HSE06@PBE gives a sheet of ZrSSe a calculated direct gap Eg,dir of 2.351 eV.
DFT (PBEsol) gives cubic tungsten trioxide (+2.4% [111] uniaxial strain) a calculated direct gap Eg,dir of 1.522 eV. Experimentally, unstrained WO3 (P21/c) has a smallest direct gap of 3.5 eV (direct optical gap, photoelectrochemical).
PBE0@PBE predicts that orthorhombic Ga₄Al₂P₅As in Pmm2 (-1% [010] uniaxial strain) has a calculated direct gap Eg,dir of 2.835 eV.
r2SCAN+D3(BJ)-ATM gives hexagonal WMoTe₄ in P-6m2 a calculated direct gap Eg,dir of 0.968 eV.